Calculated properties

gas-phase reaction Ge(NMe2)2 → GeH(NMe2) + MeN=CH2 | transition-state theory on ωB97M(2)//PBE0-D3(BJ) (remark: not checked against measurements) | log10 of the high-pressure rate constant in s⁻¹ (200 °C) -4.3 | log10 of the high-pressure rate constant in s⁻¹ (300 °C) -1.1 | log10 of the high-pressure rate constant in s⁻¹ (400 °C) 1.1
gas-phase reaction TeH(NCO) → Te + HNCO | transition-state theory on ωB97M-V//PBE0-D3(BJ) (remark: not checked against measurements; the products need a change of spin) | log10 of the high-pressure rate constant in s⁻¹ (200 °C) -5.9 | log10 of the high-pressure rate constant in s⁻¹ (300 °C) -2.5 | log10 of the high-pressure rate constant in s⁻¹ (400 °C) -0.1
gas-phase reaction GeH3(CF3) → GeH2 + CHF3 | transition-state theory on ωB97M-V//PBE0-D3(BJ) (remark: not checked against measurements) | log10 of the high-pressure rate constant in s⁻¹ (200 °C) -15.0 | log10 of the high-pressure rate constant in s⁻¹ (300 °C) -10.0 | log10 of the high-pressure rate constant in s⁻¹ (400 °C) -6.4
gas-phase reaction AlMe2(NHtBu) → AlMe2(NH2) + Me2C=CH2 | transition-state theory on r2SCAN-D4//PBE0-D3(BJ) (remark: not checked against measurements) | log10 of the high-pressure rate constant in s⁻¹ (200 °C) -18.6 | log10 of the high-pressure rate constant in s⁻¹ (300 °C) -13.0 | log10 of the high-pressure rate constant in s⁻¹ (400 °C) -9.0
gas-phase reaction BH2(iBu) → BH + isobutane | transition-state theory on PBE0-D3(BJ) (remark: not checked against measurements) | log10 of the high-pressure rate constant in s⁻¹ (200 °C) -29.4 | log10 of the high-pressure rate constant in s⁻¹ (300 °C) -21.9 | log10 of the high-pressure rate constant in s⁻¹ (400 °C) -16.7
gas-phase reaction SbH2(NHMe) → SbH3 + HN=CH2 | transition-state theory on ωB97M(2)//PBE0-D3(BJ) (remark: not checked against measurements) | log10 of the high-pressure rate constant in s⁻¹ (200 °C) -21.5 | log10 of the high-pressure rate constant in s⁻¹ (300 °C) -15.4 | log10 of the high-pressure rate constant in s⁻¹ (400 °C) -11.2
gas-phase reaction SbH2(OEt) → SbH3 + MeCHO | transition-state theory on CCSD(T)//PBE0-D3(BJ) (remark: not checked against measurements) | log10 of the high-pressure rate constant in s⁻¹ (200 °C) -12.3 | log10 of the high-pressure rate constant in s⁻¹ (300 °C) -7.8 | log10 of the high-pressure rate constant in s⁻¹ (400 °C) -4.6
gas-phase reaction BCl2(NEtMe) → BCl2(NHMe) + C2H4 | transition-state theory on r2SCAN-D4//PBE0-D3(BJ) (remark: not checked against measurements) | log10 of the high-pressure rate constant in s⁻¹ (200 °C) -21.5 | log10 of the high-pressure rate constant in s⁻¹ (300 °C) -15.3 | log10 of the high-pressure rate constant in s⁻¹ (400 °C) -10.9
gas-phase reaction MoO(NMe2)4 → Mo(O)H(NMe2)3 + MeN=CH2 | transition-state theory on ωB97M(2)//PBE0-D3(BJ) (remark: not checked against measurements) | log10 of the high-pressure rate constant in s⁻¹ (200 °C) -6.9 | log10 of the high-pressure rate constant in s⁻¹ (300 °C) -3.5 | log10 of the high-pressure rate constant in s⁻¹ (400 °C) -1.1
gas-phase reaction AlH2(NiPr2) → AlH3 + iPrN=CMe2 | transition-state theory on r2SCAN-D4//PBE0-D3(BJ) (remark: not checked against measurements; the saddle lies below the separated products) | log10 of the high-pressure rate constant in s⁻¹ (200 °C) 1.1 | log10 of the high-pressure rate constant in s⁻¹ (300 °C) 3.2 | log10 of the high-pressure rate constant in s⁻¹ (400 °C) 4.7
gas-phase reaction Si(nPr)Cl3 → SiHCl3 + propene | transition-state theory on PBE0-D3(BJ) (remark: not checked against measurements) | log10 of the high-pressure rate constant in s⁻¹ (200 °C) -21.3 | log10 of the high-pressure rate constant in s⁻¹ (300 °C) -15.3 | log10 of the high-pressure rate constant in s⁻¹ (400 °C) -11.0
gas-phase reaction Zr(NMe2)3(OEt) → ZrH(NMe2)3 + MeCHO | transition-state theory on PBE0-D3(BJ) (remark: not checked against measurements; the saddle lies below the separated products) | log10 of the high-pressure rate constant in s⁻¹ (200 °C) -11.1 | log10 of the high-pressure rate constant in s⁻¹ (300 °C) -6.9 | log10 of the high-pressure rate constant in s⁻¹ (400 °C) -3.9
gas-phase reaction Hf(MeCp)(OtBu)3 → Hf(MeCp)(OH)(OtBu)2 + Me2C=CH2 | transition-state theory on PBE0-D3(BJ) (remark: not checked against measurements) | log10 of the high-pressure rate constant in s⁻¹ (200 °C) -14.2 | log10 of the high-pressure rate constant in s⁻¹ (300 °C) -9.4 | log10 of the high-pressure rate constant in s⁻¹ (400 °C) -6.0
gas-phase reaction SeH(OtBu) → Se + tBuOH | transition-state theory on ωB97M(2)//PBE0-D3(BJ) (remark: not checked against measurements; the products need a change of spin) | log10 of the high-pressure rate constant in s⁻¹ (200 °C) -5.2 | log10 of the high-pressure rate constant in s⁻¹ (300 °C) -2.0 | log10 of the high-pressure rate constant in s⁻¹ (400 °C) 0.3
gas-phase reaction GeH3(NEtMe) → GeH3(NHMe) + C2H4 | transition-state theory on CCSD(T)//PBE0-D3(BJ) (remark: not checked against measurements) | log10 of the high-pressure rate constant in s⁻¹ (200 °C) -16.7 | log10 of the high-pressure rate constant in s⁻¹ (300 °C) -11.5 | log10 of the high-pressure rate constant in s⁻¹ (400 °C) -7.8
the gas-phase reaction SnH3F → SnH2 + HF | transition-state theory on ωB97M(2)//PBE0-D3(BJ) (remark: not checked against measurements) | log10 of the high-pressure rate constant in s⁻¹ (200 °C) -10.4 | log10 of the high-pressure rate constant in s⁻¹ (300 °C) -6.1 | log10 of the high-pressure rate constant in s⁻¹ (400 °C) -3.1